Rb2Ag2SeS (#38); r2SCAN+rVV10; density 4.62 g/cm^3; decomposition energy ΔEd (compound minus competing phases) 19 meV atom⁻¹; cohesive energy per atom 3.07 eV atom⁻¹
NH4OF5 (#5); optB86b-vdW; density 1.72 g/cm^3; decomposition energy ΔEd (compound minus competing phases) -3 meV atom⁻¹
PbSc2Br4Cl4 (C2/m); rev-vdW-DF2; density 3.86 g/cm^3; decomposition energy ΔEd (compound minus competing phases) 66 meV atom⁻¹
TeI2 (C2/m); r2SCAN+rVV10; density 5.32 g/cm^3; decomposition energy ΔEd (compound minus competing phases) 76 meV atom⁻¹; cohesive energy per atom 1.84 eV atom⁻¹
RbCl5 (#194); r2SCAN+rVV10; density 2.41 g/cm^3; decomposition energy ΔEd (compound minus competing phases) 56 meV atom⁻¹; cohesive energy per atom 2.11 eV atom⁻¹
Na5Ba2O (#164); r2SCAN+rVV10; density 2.31 g/cm^3; decomposition energy ΔEd (compound minus competing phases) 77 meV atom⁻¹; cohesive energy per atom 2.26 eV atom⁻¹; total DOS at the Fermi energy 0.61 per eV per atom
NaLiNiF6 (#149); r2SCAN+U; density 3.24 g/cm^3
Rb2LiTeI (#129); r2SCAN meta-GGA; density 3.60 g/cm^3; decomposition energy ΔEd (compound minus competing phases) 22 meV atom⁻¹; cohesive energy per atom 2.74 eV atom⁻¹
Pt2Al3Si (#224); r2SCAN+rVV10; density 8.34 g/cm^3; decomposition energy ΔEd (compound minus competing phases) 12 meV atom⁻¹; cohesive energy per atom 5.58 eV atom⁻¹; total DOS at the Fermi energy 0.31 per eV per atom
Na3Sm2(BO3)3 (Ima2); r2SCAN meta-GGA; density 4.61 g/cm^3; decomposition energy ΔEd (compound minus competing phases) -6 meV atom⁻¹
shandite Co3InSnS2; r2SCAN meta-GGA; density 7.32 g/cm^3; decomposition energy ΔEd (compound minus competing phases) 34 meV atom⁻¹; cohesive energy per atom 4.01 eV atom⁻¹
MgHgPb (I4mm); r2SCAN meta-GGA; density 9.83 g/cm^3; decomposition energy ΔEd (compound minus competing phases) 23 meV atom⁻¹; cohesive energy per atom 1.79 eV atom⁻¹; total DOS at the Fermi energy 0.37 per eV per atom